DFT results

Calculations on V$_{Ti}^{0}$ in Mo$_{2}$PtTi (space group P4$_{2}$/mmc) (calculated in a cell of 32 atoms) with r2SCAN+SOC yield a density of states within about 0.4 eV of the Fermi level of 1.032 states/eV per atom.
With r2SCAN-L, we obtain for a neutral Al-on-Ti antisite (site 2 of 3) in Ti3TaCoAl5 (space group P4mm) (40-atom cell) a density of states within about 0.4 eV of the Fermi level of 0.659 states/eV per atom.